[r2SCAN+rVV10] titanium nitride fluoride (Pmmn): shear modulus = 59 GPa, Young's modulus = 144 GPa
[DFT (r2SCAN)] Li2YScSe2S2 (R-3m): shear modulus = 32 GPa, Young's modulus = 79 GPa
[DFT (r2SCAN)] CeHfAsO6 (P312): shear modulus = 62 GPa, Young's modulus = 164 GPa
[DFT (r2SCAN)] WC-type ZrSe: shear modulus = 77 GPa, Young's modulus = 193 GPa